DFT results

* TlScO2 (P63/mmc): r2SCAN meta-GGA E_f -2.6 eV/atom
* SrSn2P2 (R-3m): HSE06 hybrid DFT E_f -0.5 eV/atom
* LaIrSi2P (I4mm): r2SCAN+rVV10 E_f -1.0 eV/atom
* Ac2Th2O6Te (I4/mmm): r2SCAN meta-GGA E_f -3.7 eV/atom
* Ca2Pd8B2H (Cmmm): r2SCAN+rVV10 E_f -0.5 eV/atom
* LiMoN2H3 (P-6m2): vdW-DF3-opt2 E_f -0.5 eV/atom
* zinc blende ZnPo: r2SCAN+rVV10 E_f -0.3 eV/atom
* Na3TeCl (Pm-3m): r2SCAN+rVV10 E_f -1.4 eV/atom
* Ba2ZnTeO6 (C2/m): r2SCAN meta-GGA E_f -2.2 eV/atom
* Na4WMo3O14 (Cmc21): r2SCAN+rVV10 E_f -2.2 eV/atom
* gamma-Ag10Te4Br3: r2SCAN meta-GGA E_f -0.2 eV/atom
* ScZr2Tc (Fm-3m): r2SCAN meta-GGA E_f -0.1 eV/atom
* LaPt4Ge12 (Im-3): r2SCAN meta-GGA E_f -0.4 eV/atom
* In2Ta4O11 (R-3c): r2SCAN meta-GGA E_f -2.7 eV/atom
* Sc2MgRe (P4/mmm): r2SCAN meta-GGA E_f -0.1 eV/atom
* VIrSi (Pnma): r2SCAN meta-GGA E_f -0.8 eV/atom
* orthorhombic CsCaI3 (Pnma): r2SCAN+rVV10 E_f -1.8 eV/atom
* beta-arsenic(III) telluride (R-3m): r2SCAN meta-GGA E_f 0.0 eV/atom [experimental value: As2Te3 (C2/m): formation enthalpy -37.656 kJ/mol (298.15 K)]
* Mo2BTeSe4 (P-3m1): r2SCAN+D4 E_f -0.5 eV/atom
* RuPb2H6 (Fm-3m): r2SCAN+rVV10 E_f 0.1 eV/atom
* Sc3AlO (P63/mmc): r2SCAN+rVV10 E_f -1.6 eV/atom
* As2SeS2 (Pna21): r2SCAN+D4 E_f -0.2 eV/atom
* Hg15O2 (R-3m), NSP calculation: r2SCAN+rVV10 E_f -0.1 eV/atom
* Li2AgCuTe2 (Pmc21): r2SCAN+rVV10 E_f -0.6 eV/atom